Calculated properties

With DFT-PBEsol, we obtain for a sheet of NbNi2Te2Se (P21/m) (1 layer) a work function Φ of 4.6 eV.
Calculations on Zn<sub>5</sub>Cu<sub>6</sub>Ge (001) (P2/m, No. 10) (6.4 Å film) with vdW-DF3-opt1 (remark: doubtful) yield an electronic density of states near the Fermi level (within about 0.2 eV) of 0.324 states/eV per atom.
Calculations on a Ta-for-Y substitution (13-fold site) in ZnCo<sub>2</sub>Y<sub>6</sub> (Immm, No. 71) (1 in 24) with PET-OMAD-S (machine-learned potential) yield an energy of substitution of 1.1 eV.
With DFT-HSE06, we obtain for Al<sub>2</sub>Fe<sub>3</sub>B<sub>2</sub> (100) (Cmmm, No. 65) (7.2 Å film) a magnetic moment per atom of 0.8 Bohr magnetons per atom.
With DFT-PBEsol, we obtain for an O-for-N substitution (next to 6 Ti) in AlV<sub>2</sub>Ti<sub>2</sub>N<sub>3</sub> (P6<sub>3</sub>/mmc, No. 194) (16.7% O) an electronic density of states near the Fermi level (within about 0.4 eV) of 0.522 states/eV per atom.
Calculations on a 2D sheet of ZrTeS<sub>4</sub> (C2/m, No. 12) (3 layers) with r2SCAN+D3(BJ) yield an E<sub>vac</sub> − E<sub>VBM</sub> of 6.0 eV.
With DFT-PBEsol, we obtain for LaYGeSe (R3m) a V/N of 26 Å3/atom.
With DFT-PBEsol, we obtain for In2CrTeO8 (Cmmm) a bulk modulus B<sub>0</sub> of 180 GPa.